[r2SCAN+rVV10] anatase polymorph of TiO2 with 3 V and 1 Li incorporated substitutionally at Ti sites for every 16 formula units, most stable of the configurations tested, unstressed, P1 space group (remark: not checked against measurements): V effective coordination number = 4.4, largest deviation of V from its ideal lattice site = 0.30 Å, average Li bond length = 2.037 Å, minimum Li bond distance d_min = 1.945 Å, Li effective coordination number = 5.3, largest deviation of Li from its ideal lattice site = 0.05 Å